When BiAlO2S (P4mm) is calculated with MACE-MPA-0 (machine-learned potential), the min. optical phonon freq. at Γ (imag. as negative) is 122.9 1/cm. We ran HSE06 on Ti3Se (Cmcm) and found that its min. optical phonon freq. at Γ (imag. as negative) is 109.7 1/cm. We ran HISS on WZ GaAs ([0001]–[11-20] shear strain: +6.75%) and found that its min. optical phonon freq. at Γ (imag. as negative) is 65.77 1/cm. When Au3BiSe4 (C2/m) (at the lattice parameters of Ag3BiSe4) is calculated with r2SCAN, the min. optical phonon freq. at Γ (imag. as negative) is -106.5 1/cm. When BaBe2P2 (I4/mmm) is calculated with r2SCAN, the min. optical phonon freq. at Γ (imag. as negative) is 106.2 1/cm. We ran PET-OMat-S (machine-learned potential) on CdMoN2 (P63mc) and found that its min. optical phonon freq. at Γ (imag. as negative) is 22.19 1/cm. When KAu2PSe4 (I222) (pressure: 4.5 GPa) is calculated with PBEsol, the min. optical phonon freq. at Γ (imag. as negative) is -39.31 1/cm. When KSnH (Ama2) ((001) biaxial strain, ε = -2%) is calculated with HSE06, the min. optical phonon freq. at Γ (imag. as negative) is -39.68 1/cm. We ran r2SCAN on Pb2Si3C4Ge (I-4m2) and found that its min. optical phonon freq. at Γ (imag. as negative) is 69.49 1/cm. We ran PBEsol on MgHg3SeTe3 (R3m) (+1.6% biaxial strain in the (0001) plane, other dimensions held) and found that its min. optical phonon freq. at Γ (imag. as negative) is 17.52 1/cm. We ran r2SCAN on Ga2AlPSb2 (P3m1) ((10-10) biaxial strain, ε = +2%) and found that its min. optical phonon freq. at Γ (imag. as negative) is 48.69 1/cm. When FrCs3I4 (Cmmm) is calculated with r2SCAN, the min. optical phonon freq. at Γ (imag. as negative) is 18.02 1/cm, the ⟨ε_∞⟩ is 2.639 and the orientationally averaged refractive index in the long-wavelength limit is 1.625. When Na2PdS2 (Immm) is calculated with r²SCAN+D3(BJ), the min. optical phonon freq. at Γ (imag. as negative) is 106.0 1/cm, the ⟨ε_∞⟩ is 6.335 and the orientationally averaged refractive index in the long-wavelength limit is 2.517. We ran PBEsol on dolomite-type SrMgC2O6 ((0001) biaxial strain, ε = -1%) and found that its min. optical phonon freq. at Γ (imag. as negative) is 93.64 1/cm, its ⟨ε_∞⟩ is 2.773, its orientationally averaged refractive index in the long-wavelength limit is 1.665 and its optical birefringence (extraordinary minus ordinary) is -0.176. When ordered Hg0.5Zn0.5Te (I-42d) (pressure: 3 GPa) is calculated with Stillinger-Weber (force field), the min. optical phonon freq. at Γ (imag. as negative) is 59.59 1/cm. We ran rev-vdW-DF2 on CdI2-type SiS2 and found that its min. optical phonon freq. at Γ (imag. as negative) is 229.1 1/cm, its κ_l,avg (300 K) is 22.38 W/m-K, its phonon thermal conductivity κ_ph in the plane normal to c at 300 K is 32.17 W/m-K, its lattice contribution to the c-axis thermal conductivity at 300 K is 2.785 W/m-K and its average κ_L at 300 K (isotopically pure) is 22.67 W/m-K.